Calculated properties

hydroxyl-terminated α-Al2O3(0001) at a bridging OH coverage of 15.3 nm⁻², F atom (bonded to Nb; accepting an H bond from O; one of 5 alike) of intact adsorbed NbF5, adsorbate coverage of 0.73 per nm²; r²SCAN ΔSCF on r²SCAN+rVV10 geometries (remark: its lab check passed, but had no case like this; a bond of the surface opens; less sure, as electrons probably drifted into a level that the hole pulls down); E_B(F 1s) (adsorbate-free surface E_vac = 0, calibrated to one experimental line) 690.07 eV
clean (10-10) surface of AlN, F atom (bonded to W, and to Al of the surface; one of 3 alike) of intact adsorbed WF6, adsorbate coverage of 1.08 per nm²; r²SCAN ΔSCF on r²SCAN+rVV10 geometries (remark: its lab check passed, but had no case like this; partly dissociated, with a bond stretched by over 18%; at best metastable, as a reacted form is lower; less sure, as electrons probably drifted into a level that the hole pulls down); E_B(F 1s) (adsorbate-free surface E_vac = 0, calibrated to one experimental line) 691.06 eV
amorphous SiO2 with a surface OH density of 4.1 nm⁻², F atom (bonded to Si of the surface; accepting an H bond from O) of reacted XeF2 (split into FXe (on O) and F (on Si)), adsorbate coverage of 0.69 per nm²; PBEsol ΔSCF on r²SCAN+rVV10 geometries (remark: its lab check passed, but had no case like this; one small patch, and a learned potential made the glass; the surface is metastable, as it has a lower form; other products may be lower); E_B(F 1s) (adsorbate-free surface E_vac = 0, calibrated to one experimental line) 692.98 eV
clean (110) surface of NiAl, F atom (bonded to Ta; one of 3 alike) of intact adsorbed TaF5, adsorbate coverage of 1.08 per nm²; PBEsol ΔSCF on r²SCAN+rVV10 geometries (remark: its lab check passed, but had no case like this); F 1s BE (vs. E_F, one-point calibration to experiment) 684.94 eV